DFT results

Calculations on a F substitutional (F_Ag) in Ag (No. 225) with RPBE (remark: not checked against measurements) yield a relative formation energy of F (most stable site = 0) of 0.00 eV. With HSE06, we obtain for a Fe–vacancy defect pair (Fe_Ga–V_Ga) in wurtzite GaN (No. 186) (charge -3, spin 5/2, about C1 symmetry, nucleus: Ga with 4 N at 1.86 to 1.98 Å, 3.13 Å from the atom with the most spin) (remark: the isotropic part lacks core polarization) an A_iso(⁶⁹Ga) of 17.7 MHz and a Ga-69 dipolar hyperfine constant A_dip (A∥ = A_iso + 2A_dip) of 1.62 MHz. Calculations on the gas-phase ion-pair formation e⁻ + GeMe2Br → GeMe2⁺ + Br⁻ + e⁻ with CCSD(T)//ωB97X-D3(BJ) (remark: not checked against measurements) yield a 0 K thermochemical threshold energy of 7.20 eV. With r2SCAN, we obtain for interstitial H in amorphous In-Ga-Zn oxide (In:Ga:Zn = 1:2:1) (charge +1, as a hydroxyl whose O is bonded to Ga at 1.90 Å, Ga at 1.95 Å, with the next O 2.51 Å from H) (remark: a learned potential made the glass; this method's wavenumbers just missed their lab check) a harmonic O-H stretching frequency of 3727 cm-1, a R_O-H of 0.967 angstrom and a q_Bader(H) of 0.60 e. With optB88-vdW//rev-vdW-DF2, we obtain for the reaction Ru(C2H5)Cp(CO)2* + O* → Ru(C2H5)Cp(CO)* + CO2* on Ru(10-15) (remark: the same calculation in rev-vdW-DF2 missed its lab check; a lower path, on which other bonds change too, may exist; a much lower path may exist) an activation energy Ea (reference: reactants adsorbed separately) of 2.11 eV. Calculations on the etch step (*O)3Zr(OH) + HF(g) + H2O(g) → (*O)3ZrF + H2O(g) + H2O(g) (HF replacing OH, with H2O as the proton's relay; Zr in place of the reacting Si atom) on SiO2(101) surface in the α-cristobalite phase with a silanol number of 4.9 OH/nm² (single silanols) (1.63 nm² slab model) with HSE06-D3(BJ)//r2SCAN+rVV10 with a CCSD(T) cluster correction (remark: r2SCAN+rVV10 missed its lab check on barriers; a barrierless path may exist; a higher saddle may lie on the way; the saddle covers only a later part of the step; the saddle may be that of another motion) yield a reaction barrier relative to the initial structure of the pathway of 0.58 eV, an ETS (relative to separated reactants) of -1.48 eV and an overall energy barrier (largest increase from any state to a subsequent one, including desorption) of 1.58 eV. With transition-state theory on r2SCAN+rVV10, we obtain for the reaction Hf(NMe2)4 → C8H23HfN4* + H* (by C-H scission; Hf(NMe2)4 = tetrakis(dimethylamido)hafnium) at a full inhibitor layer of butylamine (bound by BuNH2 → C4H10N* + ½ H2; 6.1 per nm²), less one molecule per cell, on bare W(110) (1.48 nm² cell, gas at 10 Pa) (remark: not checked against measurements; from a constrained structure, not a true saddle; with estimated vibrations) an Arrhenius activation energy for reaction from the adsorbed state (250 °C) of 4.71 eV, a log10 A (s⁻¹), reaction from the adsorbed state, 250 °C of 8.5, a log10 of the forward rate constant from the adsorbed state (s⁻¹) at 250 °C of -36.8 and a base-10 logarithm of the reactive sticking coefficient, 250 °C of -50.9. Calculations on monoclinic (P21/c) HfO2 with Si on 6.25% of the cation sites (clamped to the polar phase's (111) plane at -2% biaxial strain, in its own lowest orientation, one quasi-random Hf30Si2O64 cell) with HSE06 on r2SCAN+rVV10 geometries (remark: not checked against measurements; the monoclinic phase is strongly distorted) yield a theoretical VBM–CBM gap (counting any defect levels) of 6.14 eV. Calculations on a top Ge atom (originally bonded to 5 O) carrying 1 HCOO (the surface has 1 H on its O atoms) on pristine rutile GeO2(110) (A = 1.43 nm² per surface cell) with r2SCAN+rVV10 (remark: sensitive to the slab's thickness) yield a Bader charge on Ge of 2.59 e, a total Bader charge on the ligands of -0.63 e, an outward relaxation of the Ge atom of 0.13 angstrom, a minimum bond length of the Ge atom to the surface of 1.85 angstrom and a number of surface bonds retained by the Ge atom of 5. Calculations on vacant O site in amorphous In–Zn oxide (In:Zn = 1:2) with r2SCAN (remark: a learned potential made the glass; not checked against measurements; the RPA puts such levels lower in energy; some of its traps are shallow in r2SCAN, and may ionise in a larger cell) yield a sample-to-sample standard deviation of the ε(+2/0) charge transition level, each charge state at its most stable site of 0.16 eV. Calculations on the reaction O-H* + Ru(EtCp)2 → O-Ru(EtCp)* + EtCpH (Ru(EtCp)2 = bis(ethylcyclopentadienyl)ruthenium) at a full inhibitor layer of butylphosphonic acid (bound by BuPO3H2 + OH* → PC4H10O3* + H2O; 5.4 per nm²) on a-Al2O3 (7.2 OH/nm²) (slab cell with a surface area of 1.11 nm²) with optB88-vdW//r2SCAN+rVV10 (remark: not checked against measurements; from a constrained structure, not a true saddle; one patch of a glass that a learned potential made; the reference layer relaxed to a lower form; the slab has a lower form) yield an apparent activation energy relative to the separated reactants of 11.61 eV, a ΔE‡ (from the adsorbed state) of 12.60 eV and an ETS(inhibited) − ETS(uninhibited), each at its best site of 11.08 eV. Calculations on a single Cu adatom per surface supercell on Al-terminated θ-phase CuAl2(110) (cut with its top layer 1.35 Å above the next (Al) layer, termination variant 1, 163 Å² surface cell) with r2SCAN yield a d(Al–Cu), mean over bonds between added atoms and substrate of 2.58 angstrom. With r2SCAN+rVV10, we obtain for (Sc, V) co-doped monoclinic ZrO2 (P21/c) with 9.38% Sc and 9.38% V on the cation sites (stress-free, Zr26Sc3V3O64 SQS supercell, one configuration) a ρ of 5.510 g cm⁻³ and an effective infrared-active mode frequency of 330 cm-1. With RPBE//rev-vdW-DF2, we obtain for BH2F adsorbed on Mo(110) (remark: the same calculation in rev-vdW-DF2 missed its lab check on binding energies) a ΔG_ads (harmonic approximation, 200 °C, 10 Pa) of -0.25 eV, a ΔG_ads (harmonic approximation, 300 °C, 10 Pa) of 0.00 eV and a ΔG_ads (harmonic approximation, 400 °C, 10 Pa) of 0.25 eV. Calculations on GeI4 on the bare copper (111) surface (coverage 1.14 per nm², reacted: split into GeI (on Cu) and 3 × I (on Cu), 3 Ge-I bonds opened) with rev-vdW-DF2 (remark: the same calculation in r2SCAN+rVV10 missed its lab check) yield a ΔE_ads, reactive, from the gas phase (exothermic < 0) of -4.67 eV. With r2SCAN+rVV10, we obtain for a free-standing (111) slab of polar orthorhombic (Pca21) ZrO2 with 8 cation layers (P ∥ c, OH⁻(ads) on the P+ face and H⁺(ads) on the P− face, 1 of each per 46 Å² cell) (remark: not checked against measurements) a diagonal component of the surface stress tensor along the 7.17 Å cell edge (tension positive) of 5.16 N/m, a transverse surface stress (90° to the 7.17 Å cell axis, tensile > 0) of 2.78 N/m and a magnitude of the shear component of the surface stress along the 7.17 Å axis of 0.13 N/m. Calculations on perovskite BaZrO3 (stress-free, space group I4/mcm, pseudocubic axes a ≤ b ≤ c) with r2SCAN+rVV10 (remark: this method missed its lab check; its symmetry isn't settled) yield a soft-mode wavenumber along a of 113 cm-1, a soft-mode frequency (E ∥ b) of 113 cm-1, a frequency of the soft mode polarized along c of 115 cm-1, a ratio of the soft-mode dielectric strength to the ionic permittivity along a of 0.52, a soft-mode share of the b-axis lattice permittivity of 0.52 and a fractional soft-mode contribution to ε_ion along c of 0.51. Calculations on a vacuum-separated HfO2 (100) slab containing 6 cation planes and constructed from the nonpolar orthorhombic structure (space group Pbcn) (indexed in a 4.9 × 5.7 × 5.2 Å basis, double-sided H2O adsorption, 2 per side per 30 Å² cell) with r2SCAN+rVV10 (remark: not checked against measurements; sensitive to the arrangement of H) yield a magnitude of the vacuum potential step across the slab of 0.00 eV and an ionisation potential shift relative to the clean slab (measured from the bulk valence band maximum, averaged over the two faces) of -0.57 eV. Calculations on Si–C scission (cluster: Si(OH)3-CH3, model for: low-k OSG, etchant: aq. HF2⁻) (1 M etchant, 3 more waters treated explicitly, associative channel) with ωB97M-V/SMD//B3LYP-D4 (remark: this method missed its lab check) yield an electronic energy of the reactant complex relative to the isolated reactants of -55.9 kJ mol⁻¹, an electronic energy of the Si–F bond-forming first transition state with respect to the separated reactants of 4.6 kJ mol⁻¹, an electronic energy of the intermediate adduct with respect to the isolated reactants of -30.6 kJ mol⁻¹, an electronic energy ΔEel of the second TS (H transfer with rupture of the Si–C bond) referenced to the infinitely separated reactants of 96.6 kJ mol⁻¹ and an electronic energy of the product complex relative to the isolated reactants of -150.0 kJ mol⁻¹. With PBE0-D3(BJ), we obtain for the gas-phase reaction CoCl2(tmeda) + SiH4 → CoHCl(tmeda) + SiH3Cl (tmeda: tetramethylethylenediamine) (remark: not checked against measurements) an enthalpy change of the reaction at 298 K of 95.1 kJ mol⁻¹ and a ΔrS(298 K, 1 bar) of 25 J/(mol K). Calculations on Cr substituting for W (Cr_W) in 2H-WS2 with DD-RSH-CAM (remark: unreliable, as a larger cell changes the relaxation energy greatly; this method missed its lab check on levels) yield a mean phonon energy ħω for hole capture at q = -1 of 23 meV. Calculations on an Al interstitial (Al_i) in diamond cubic Si with HSE06 (remark: a further charge may be stable; a charge may not be stable; a lower state may be missing; this method missed its lab check) yield a max. stable charge state q of 2 e. Calculations on an O atom (bonded to 1 In, 1 Ga and 1 Zn; 2.90 Å from the defect) at an O vacancy (charge 0; the missing O was bonded to 1 In and 2 Ga; nearest metals Ga at 1.5 Å, In at 1.9 Å, Ga at 2.7 Å, Zn at 3.2 Å and Zn at 3.3 Å) in InGaZnO4 in a low-density amorphous state at 4.75 g/cm³ with LAK on r2SCAN geometries (remark: such values missed their lab check; a learned potential made the glass) yield an electric quadrupole coupling constant C_Q of the O-17 nucleus of 4.86 MHz. Calculations on an O atom (bonded to 2 Ga and 1 Zn; to 1 In, 2 Ga and 1 Zn without the defect; 3.84 Å from the defect) at an O vacancy (charge +2; the missing O was bonded to 2 In, 1 Ga and 1 Zn; nearest metals Zn at 2.0 Å, In at 2.3 Å, In at 2.4 Å, Ga at 2.5 Å and Ga at 2.7 Å) in amorphous In-Ga-Zn oxide (In:Ga:Zn = 4:2:3) with LAK on r2SCAN geometries (remark: such values missed their lab check; a learned potential made the glass; the sign means little, as η is near 1) yield an electric quadrupole coupling constant C_Q of the O-17 nucleus of -3.26 MHz. With r2SCAN, we obtain for a B interstitial (B_i) in TaC (No. 225) (lowest-energy site, B coordinated by 3 C and 1 Ta) a net Bader charge of boron of 0.95 e and a Bader atomic volume of boron of 3.8 Å3. With PBE0-D3(BJ)//ωB97X-D3(BJ), we obtain for the reaction TaCl5(AsH3)(g) → TaCl4(AsH3)(g) + Cl(g) (remark: not checked against measurements) a BDE(0 K) of 3.67 eV. With RPBE//rev-vdW-DF2, we obtain for the reaction Ir(acac)(CO)2(g) + 6 HCOOH(g) → Ir(s) + 13 CO(g) + 13/2 H2(g) + 3 H2O(g) (acac: acetylacetonate) (remark: this method missed its lab check, putting depositions too far uphill) a ΔE_rxn (electronic) of 12.15 eV, a reaction free energy ΔG(T = 200 °C, pi = 1 bar for each gas) of -0.43 eV, a reaction free energy ΔG(T = 300 °C, pi = 1 bar for each gas) of -2.61 eV and a reaction free energy ΔG(T = 400 °C, pi = 1 bar for each gas) of -4.80 eV. Calculations on the gas-phase dissociative ionization e⁻ + SiCl3(NEt2) → SiCl3 + NEt2⁺ (rearranged) + 2 e⁻ with r2SCAN-D4//ωB97X-D3(BJ) (remark: not checked against measurements) yield a 0 K thermochemical threshold energy of 9.02 eV. With HSE06 (partly with r2SCAN force constants) + T-matrix and Boltzmann transport, we obtain for a Cu substitutional (Cu_C) in cubic diamond (C) (defect conc. 1E20/cm3, q = -1, 2 unpaired e⁻, excl. free-carrier scattering) (remark: the same calculation in r2SCAN missed its lab check on dopants that give free carriers; leaves out scattering by the defect's spin or reorientation; rough, as its spin state depends on the k-points) a lattice contribution to thermal conductivity at 300 K including boundary scattering with Lb = 20 nm of 60.7 W/(m·K), a lattice contribution to thermal conductivity at 300 K including boundary scattering with Lb = 100 nm of 150 W/(m·K) and a lattice contribution to thermal conductivity at 300 K including boundary scattering with Lb = 1000 nm of 255 W/(m·K). Calculations on breakdown of Al(CH2CHCH2)(C2H5)2 already adsorbed on Al/Ni-terminated NiAl(110) into Al(C2H5)2* and CH2CHCH2* with harmonic transition-state theory on rev-vdW-DF2 (remark: this method missed its lab check on barriers) yield a log10 of the forward rate constant in s⁻¹ at 200 °C of 11.3, a log10 of the forward rate constant in s⁻¹ at 300 °C of 11.6, a log10 of the forward rate constant in s⁻¹ at 400 °C of 11.8, a log10 of the reverse reaction rate per site in s⁻¹ at unit coverages and 300 °C of 9.0 and a reactive sticking coefficient at 300 °C (log10) of 0.0. Calculations on the reaction Ru(EtCp)2 → C14H17Ru* + H* (by C-H scission, on the surface's metal atoms; Ru(EtCp)2 = bis(ethylcyclopentadienyl)ruthenium) at a full inhibitor layer of hexanethiol (bound by HexSH → C6H13S* + ½ H2; 5.6 per nm²) on bare TiN(100) (1.78 nm² cell) with rev-vdW-DF2//r2SCAN+rVV10 (remark: not checked against measurements; from a constrained structure, not a true saddle; its electronic state is in doubt) yield a ΔE‡ (from the adsorbed state) of 7.25 eV. Calculations on the bond scission of adsorbed HCOO that gives CO2* and H* on rhodium (211) with harmonic transition-state theory on rev-vdW-DF2 (remark: this method missed its lab check on barriers) yield a log10 of the forward rate constant in s⁻¹ at 200 °C of 2.5, a log10 of the forward rate constant in s⁻¹ at 300 °C of 4.3, a log10 of the forward rate constant in s⁻¹ at 400 °C of 5.6 and a log10 of the reverse reaction rate per site in s⁻¹ at unit coverages and 300 °C of 3.8.